Simulation summary

Cu2GaAlTe4 (I-4) was studied in r2SCAN+rVV10, where its largest phonon frequency in the Brillouin zone equals 320 1/cm, its ωLO,max at Γ equals 318 1/cm, its average phonon frequency ⟨ω⟩ equals 147 1/cm, its Debye temperature from the first moment of the phonon density of states equals 282 K, its largest frequency gap in the phonon band structure equals 86 1/cm and its zero-point vibrational energy equals 27.4 meV per atom.